First-principles data

Compound  Symmetry  System  Theory  Result
Ca2Pd3  P4/mbm  (100) surface, 14.0 Å film  OFR2  E$_{vac}$ − E$_F$ 3.2 eV
Sc$_4$Bi$_2$O  I4/mmm  (100) face, 10.7 Å film  MACE-MPA-0 (machine-learned potential)  γ$_{surf}$ 0.8 J/m2